DFT results

Formula  Case  Theory  Remark  Distance from the projectile to its nearest atom (at 0.7 fs) [Å]  Distance from the projectile to its nearest atom (at 4.1 fs) [Å]  Distance from the projectile to its nearest atom (at 7.5 fs) [Å]  Distance from the projectile to its nearest atom (at 11 fs) [Å]  Distance from the projectile to its nearest atom (at 14.8 fs) [Å]  Distance from the projectile to its nearest atom (at 16.6 fs) [Å]
Br-terminated Si(100)-(2×1) (one Br per dimer atom)  one impact of a neutral 75 eV Ar atom, normal incidence, aimed 0.1 Å from the highest atom (Br), path passing 0.10 Å from Br 2.1 Å above the top and 0.70 Å from Si at the top, slab at 0 K, depth below the host's highest atom (negative above)  r²SCAN molecular dynamics  one trajectory, not a mean  3.88  3.23  2.58  1.94  1.34  1.24